Simulation summary

CuF<sub>3</sub>Fr (C222<sub>1</sub>, No. 20)
functional: r2SCAN
volume per atom: 17.9 A^3/atom

Li<sub>2</sub>MnSeTe (R3m, No. 160)
functional: r2SCAN
crystal density: 3.85 g cm⁻³
energy relative to competing phases: 32 meV atom⁻¹
E<sub>coh</sub>: 3.30 eV atom⁻¹

B<sub>2</sub>O<sub>6</sub>TiTl<sub>2</sub> (R-3m, No. 166)
functional: r2SCAN+rVV10
crystal density: 6.59 g cm⁻³
E<sub>coh</sub>: 5.93 eV atom⁻¹

La<sub>2</sub>N<sub>3</sub>Re (Immm, No. 71)
functional: r2SCAN
net magnetization: 0.00 μB/atom